Within DFT (PBE), Zn6AlGa3O12 in Pm is found to have a crystal density of 5.413 g cm⁻³, an average nearest-neighbour interatomic distance of 1.971 Å, an a of 5.576 Å, a b-axis length of 3.215 Å, a cell parameter along the c axis of 14.16 Å and a β angle of the conventional unit cell of 97.54 degrees.

Hf3SiO8 in R-3 was studied in DFT (PBEsol), where its cell volume per atom equals 10 Å3/atom.

A neutral silicon self-interstitial in GeSi3 in No. 25 (biaxial ε∥ = +1% in (100) ({110} in cubic indices), 32 atoms/cell, Si-rich chemical potentials) was studied in PET-OMAD-S (machine-learned potential), where its formation enthalpy equals 3.1 eV.

the TaGeC2 (10-10) surface in No. 186 (d_slab = 5.6 Å) was studied in DFT (PBE) (remark: doubtful), where its work function Φ equals 4.7 eV.